First-principles data

| Compound | Space group | System | Method | Remark | Result |
|---|---|---|---|---|---|
| hydroxylated α-cristobalite SiO2(101) with 4.9 single silanols per nm² | - | reaction O-VCl3* + H2O + H2O → O-VCl2(OH)* + HCl + H2O (co-reactant's ligand exchange; following O-H* + VCl4 → O-VCl3* + HCl; the grafted V is bonded to one O and one OH of the surface), surface cell area 1.63 nm² | r2SCAN+rVV10 | this method missed its lab check on barriers | energy barrier measured from the adsorbed state 0.86 eV; TS energy vs. separated reactants -0.76 eV; energy barrier of the reverse surface reaction, from adsorbed products 0.01 eV; ΔE‡_overall, largest rise from any state to a subsequent one, desorption step included 1.66 eV |
| WC | P-6m2 | Ir on C's site | RPBE on r2SCAN geometries | not checked against measurements | dissolution energy of Ir with bulk Ir and diamond as reference states 7.76 eV |